Simulation summary

Q: What does PBE+D3(BJ) give for P substituting for S (site 3 of 4) in HfSnS4 in P3m1 (6.25% P)?
A: The net magnetic moment of the simulation cell (spin only) is 0.996 μ_B and the max. atomic spin moment ms is 0.213 μ_B.

Q: What does PBEsol+U give for the (010) surface of TiIrO4 in Cmmm (12.9 Å film)?
A: The vacuum work function is 5.81 eV.

Q: What does DFT-LDA give for a (010)-oriented Ga3In3Sb2As4 surface in Cm, No. 8 (12.8 Å slab)?
A: The calculated smallest direct gap is 0.478 eV.

Task: estimate the GGA-PBE result for a (010)-oriented CrTiO4 surface in Cmmm, No. 65 (6.5 Å slab).
Answer: average nearest-neighbour interatomic distance 1.854 Å, distance between the top and bottom atomic planes of the slab 5.877 Å and shortest interatomic distance 1.796 Å

Task: estimate the GGA-PBEsol result for FeLa2O2S2 in C2/m, No. 12.
Answer: heat of formation -2.28 eV/atom

Q: What does GGA-PBE give for a (110)-oriented Sn4Cu surface in Ccce, No. 68 (5.6 Å slab)?
A: The density of states N(E) averaged over approximately EF ± 0.2 eV is 0.411 states/eV per atom.

Q: What does HSE06@PBE give for ordered Cd0.5Zn0.5Cl2 in C2/m, No. 12?
A: The calculated energy band gap is 4.99 eV.

Task: estimate the PET-OMAD-S (machine-learned potential) result for a (11-20)-oriented WNb2CN2 surface in P3m1, No. 156 (4.4 Å slab).
Answer: specific surface energy 3.10 J m-2

Task: estimate the GGA-PBEsol result for Au3Pt3WMo in I4mm, No. 107 (remark: doubtful: it includes the strain energy of another functional's geometry).
Answer: energy of mixing ΔE_mix (reference states: Mo2Pt3Au3 and W2Pt3Au3, both in space group P4mm) -1.470 meV atom⁻¹

Q: What does DFT-LDA give for the (11-20) surface of GaAlO3 in R3c (7.3 Å film)?
A: The valence band maximum below the vacuum level is 7.34 eV.

Task: estimate the rev-vdW-DF2 result for a 2D sheet of carbon in R-3m, No. 166 (4L).
Answer: cleavage energy Ecl 0.39 J m-2

As measured, PdSe (P42/m) has a band gap of 0.2 eV (B34, polycrystal, thermal gap, n-type).
Q: What does r²SCAN give for palladium(II) selenide in P42/m, No. 84?
A: The calculated energy band gap is 0.00 eV.

Q: What does GGA-PBEsol give for a neutral copper interstitial defect (Cu_i) in ordered Hf0.25Zr0.5Ti0.25O2 in I-4, No. 82 (24 atoms per supercell)?
A: The calculated largest Eg near the Fermi energy is 2.170 eV and the calculated energy gap between occupied and unoccupied states is 0.016 eV.

Task: estimate the RPBE result for Al6As5P in P31m, No. 157.
Answer: average volume per atom 23.7 A^3/atom

Q: What does rVV10 give for AsSbS3 in C2/m?
A: The electron effective mass is 0.27 m0.

Task: estimate the DFT-LDA result for a (11-20)-oriented SnPbSSe surface in R3m, No. 160 (6.4 Å slab) (remark: doubtful: it includes the strain energy of another functional's geometry).
Answer: specific surface energy 0.51 J m-2

Task: estimate the GGA-PBEsol result for a (110)-oriented half-Heusler PtMnSb surface (11.0 Å slab).
Answer: density of states N(E) averaged over approximately EF ± 0.2 eV 0.421 states/eV per atom, spin polarization around the Fermi energy 34.78 % and max. atomic spin moment ms 4.283 μ_B

As measured, bulk MgF2 (P42/mnm) has an optical gap of 11.8 eV (single crystal, approximate one-photon absorption edge).
Task: estimate the HSE06@PBE result for the (100) surface of sellaite (magnesium fluoride) (9.3 Å slab).
Answer: calculated smallest direct gap 8.857 eV

Q: What does PBE+D3 give for a (110)-oriented zincblende cadmium oxide surface (14.6 Å slab)?
A: The valence band maximum below the vacuum level is 5.55 eV.

Q: What does GGA-PBEsol give for GaMg2AgSe2S2 in Pmn21, No. 31?
A: The electron effective mass is 0.17 m0.

Q: What does optB88-vdW give for a 2D sheet of BiSbTe3 in P2/m, No. 10 (2L)?
A: The E_vac − E_CBM is 4.58 eV.

Task: estimate the rev-vdW-DF2 result for a neutral antimony monovacancy (V_Sb) (site 2 of 2) in a sheet of GeSb2Se4 (28 atoms per supercell).
Answer: height difference Δz between the highest and lowest atoms 10.39 Å, avg. 1NN radial relaxation around the defect (+ outward, − inward) -0.060 Å and greatest distance moved by any host atom 0.250 Å

Task: estimate the SevenNet-l3i5 (machine-learned potential) result for TiSiN2O in Cc, No. 9.
Answer: heat of formation -1.75 eV/atom

In the lab, TiSi2 (Fddd) shows a work function of 3.95 eV.
Q: What does GGA-PBE give for the (010) surface of C54 TiSi2 in Fddd (8.2 Å film)?
A: The vacuum work function is 4.49 eV.